Computed values

Formula & Case & Method & Remark & ⁷¹Ga NMR quadrupolar coupling parameter C_Q [MHz] \\
\hline
amorphous InGaZnO4 of low density (4.75 g/cm³) & Ga atom (bonded to 4 O; 2.92 Å from the defect) at interstitial H (charge +1; as a hydroxyl; nearest metals In at 2.8 Å, In at 2.8 Å, Ga at 2.8 Å, In at 2.9 Å and Ga at 2.9 Å) & HSE06 on r2SCAN geometries & such values missed their lab check; a learned potential made the glass & 14.9 \\